trigonal CdHgS2 (space group P3m1, trigonal), temperature: 300, grain: 20; Boltzmann equation in PBEsol; mean κL at 300 K (BTE, PBEsol) 2.53 W/mK; lowest directional κL at 300 K from the PBEsol phonon Boltzmann transport equation 2.04 W/mK; lattice thermal conductivity anisotropy κ_max/κ_min at 300 K (PBEsol, BTE) 1.36; average phonon linewidth-to-frequency ratio at 300 K from the Boltzmann transport equation with PBEsol 3.10 %; κC/(κP + κC) at T = 300 K (PBEsol phonon BTE) 3.00 %; PBEsol mean LTC in 20 nm grains at 300 K from Boltzmann transport theory 1.19 W/mK
cubic AlFe2V (space group Fm-3m, cubic), temperature: 300; Boltzmann equation in PBEsol (remark: without scattering by electrons); mean κL at 300 K (BTE, PBEsol) 68.74 W/mK; lowest directional κL at 300 K from the PBEsol phonon Boltzmann transport equation 68.74 W/mK; lattice thermal conductivity anisotropy κ_max/κ_min at 300 K (PBEsol, BTE) 1.00; vs observed: thermal conductivity = 27 W/(m K) (298 K)
Na3InO3 (space group P-1), temperature: 300; Boltzmann equation in PBEsol; mean κL at 300 K (BTE, PBEsol) 2.29 W/mK; lowest directional κL at 300 K from the PBEsol phonon Boltzmann transport equation 1.90 W/mK; lattice thermal conductivity anisotropy κ_max/κ_min at 300 K (PBEsol, BTE) 1.54; average phonon linewidth-to-frequency ratio at 300 K from the Boltzmann transport equation with PBEsol 4.60 %; κC/(κP + κC) at T = 300 K (PBEsol phonon BTE) 16.86 %
tetragonal MgTe2Zn (space group P-4m2, tetragonal), temperature: 300; Boltzmann equation in PBEsol; mean κL at 300 K (BTE, PBEsol) 9.66 W/mK; lowest directional κL at 300 K from the PBEsol phonon Boltzmann transport equation 8.30 W/mK; lattice thermal conductivity anisotropy κ_max/κ_min at 300 K (PBEsol, BTE) 1.25; average phonon linewidth-to-frequency ratio at 300 K from the Boltzmann transport equation with PBEsol 1.16 %; κC/(κP + κC) at T = 300 K (PBEsol phonon BTE) 0.54 %